Computed values

Compound  Space group  System  Theory  Result
V3Mo2Cr4  P-3m1  (10-10) surface, 10.8 Å film  N12  work function φ 3.66 eV
Ta2NbVN4  Pmm2, No. 25  -  PBEsol+DMFT  largest paramagnetic-state d-shell local moment at long times 0.042 μB; largest instantaneous d-shell magnetic moment 1.679 μB